According to ωB97M-V//ωB97X-D3(BJ), gaseous MnCp(CO)(N2)⁺ (sextet, cation of: carbonyl(cyclopentadienyl)(dinitrogen)manganese) (remark: a ground state's spin is unsure) has a quartet-state electronic energy with respect to the sextet state of 0.19 eV.